DFT results

Sr2TeSeV4O16 (C2/m, No. 12); r2SCAN (remark: doubtful); harmonic mean of the directional hole effective masses 2.510 m0
Sb4SeSTe4 (Pm, No. 6); HSE06+D3(BJ) (remark: doubtful: the gap is so narrow that the bands may be inverted); harmonic mean of the directional hole effective masses 0.068 m0
MgZnHg4Se6 (magnesium zinc mercury selenide) (Cm, No. 8); HSE06; harmonic mean of the directional hole effective masses 0.176 m0; enthalpy of mixing ΔH_mix from the Imm2 end members MgHg2Se3 and ZnHg2Se3 0.487 meV per atom
Hf3ZrPt4Al2Bi2 (C2, No. 5); r2SCAN; harmonic mean of the directional hole effective masses 0.508 m0; enthalpy of mixing ΔH_mix from the I-42d end members Zr2Pt2AlBi and Hf2Pt2AlBi -0.169 meV per atom
Al2Se5 (aluminum selenide) (C2/m, No. 12), sheet, 4 layers thick; HSE06+D3 (remark: doubtful); harmonic mean of the directional hole effective masses 0.700 m0
γ-trisilicon tetranitride (Fd-3m, No. 227); r2SCAN (remark: doubtful); harmonic mean of the directional hole effective masses 0.753 m0
BeZnMg6S8 (beryllium zinc magnesium sulfide) (Amm2, No. 38); LDA (remark: doubtful); harmonic mean of the directional hole effective masses 0.575 m0
AlGa4NP4 (P1); r2SCAN; harmonic mean of the directional hole effective masses 0.326 m0; enthalpy of mixing ΔH_mix from the I-4 end members Al5NP4 and Ga5NP4 -7.804 meV per atom
Cd2ZnSeTe2 (Cm, No. 8); PBEsol; harmonic mean of the directional hole effective masses 0.151 m0; G_Hill 17.78 GPa; Hill-averaged Young's modulus 47.52 GPa; Voigt-Reuss-Hill Poisson ratio ν_VRH 0.336; longitudinal sound velocity v_l (polycrystalline) 3.521 km s⁻¹
GaAl4PAs4 (Imm2, No. 44); LDA; harmonic mean of the directional hole effective masses 0.216 m0
InGaAl6Sb8 (indium gallium aluminum antimonide) (Cm, No. 8); LDA; harmonic mean of the directional hole effective masses 0.139 m0
NaLiScSbS4 (P2/m, No. 10); TM; harmonic mean of the directional hole effective masses 0.320 m0; enthalpy of mixing ΔH_mix from the P2/m end members Na2ScSbS4 and Li2ScSbS4 0.284 meV per atom
SrO3 (strontium oxide) (Aea2, No. 41); LAK; harmonic mean of the directional hole effective masses 2.083 m0
Ag2CdGeTe4 (I-4, No. 82); r2SCAN; harmonic mean of the directional hole effective masses 0.124 m0
BaCa3Au2O4Cl2 (Pm); TM; harmonic mean of the directional hole effective masses 2.882 m0; enthalpy of mixing ΔH_mix from the R-3m end members Ba2AuO2Cl and Ca2AuO2Cl 25.67 meV per atom
YInV2O8 (yttrium indium vanadium oxide) (I-4m2, No. 119); TM; harmonic mean of the directional hole effective masses 3.892 m0
CsPbInBrCl5 (P1, No. 1); r2SCAN (remark: doubtful); harmonic mean of the directional hole effective masses 7.499 m0
silicon monophosphide (R3m, No. 160), sheet, 1-layer; LDA; harmonic mean of the directional hole effective masses 2.935 m0
ordered GeTe0.5S1.5 (C2, No. 5); r2SCAN-L (remark: doubtful); harmonic mean of the directional hole effective masses 1.442 m0
Cd2BiSbO6 (R3, No. 146); PBEsol; harmonic mean of the directional hole effective masses 2.200 m0; G_Hill 38.58 GPa; Hill-averaged Young's modulus 104.4 GPa; elastic modulus C11 216.1 GPa; elastic modulus C12 129.5 GPa; elastic modulus C13 77.06 GPa
Cd3Zn2Se3TeS (Cm, No. 8); PBEsol; harmonic mean of the directional hole effective masses 0.485 m0; enthalpy of mixing ΔH_mix from the Cm end members Cd3Zn2Se3Te2 and Cd3Zn2Se3S2 11.14 meV per atom
PbAt2 (P63mc), sheet, 1 layer; SCAN; harmonic mean of the directional hole effective masses 0.995 m0
Mg4AsSe2I (I-4, No. 82); r2SCAN (remark: doubtful); harmonic mean of the directional hole effective masses 1.056 m0
ordered MoS0.6Se1.4 (Cm, No. 8), sheet, 1-layer; rVV10; harmonic mean of the directional hole effective masses 0.659 m0